Q: What does DFT-r2SCAN give for the (010) surface of GaIrRuY2 (Imm2) (Y-terminated, with RuIrGa beneath)?
A: The scalar surface stress ½ Tr f (positive if tensile) is 2.2 N/m.

Q: What does DFT-r2SCAN give for the (100) surface of HfNi4P2 (P42/mnm) (terminated by a half layer of Hf, with Ni beneath)?
A: The outward relaxation of surface Hf atoms relative to the slab center is -0.38 Å.

Task: estimate the DFT-r2SCAN result for an electron trapped by its own lattice distortion in AsF5Zn (C2/c).
Answer: self-trapping energy EST 2.05 eV, depth of the level below the bottom of the conduction band 4.38 eV, lattice distortion energy 2.33 eV and hopping barrier 0.24 eV

Task: estimate the DFT-r2SCAN result for the (110) surface of Mn2Se4Zn (Fd-3m) (terminated by a half layer of Se, with Mn beneath).
Answer: E_vac − EF 5.1 eV

Task: estimate the r2SCAN with HSE06 band edges result for a F interstitial in Al3Cs2F12Li (R-3m).
Answer: N_unpaired (q = 0) 1 and N_unpaired (q = -1) 0.00

Task: estimate the r2SCAN+U+rVV10 result for the (100) surface of Ni(N2H5)2(SO4)2 (P-1) (ending in O (out of SO2) over H, SO (out of SO2) and O, from the bulk band edges).
Answer: conduction band minimum below the vacuum level 3.7 eV

Task: estimate the r2SCAN with HSE06 band edges result for V on Mg's site in Mg3V2O8 (R-3m).
Answer: N_unpaired (q = +3) 0.00, N_unpaired (q = +2) 1, N_unpaired (q = +1) 2 and N_unpaired (q = 0) 3

Task: estimate the DFT-r2SCAN result for a random solid solution of Zr5Pt2.25Sb0.75 (P63/mcm).
Answer: formation energy -0.9 eV/atom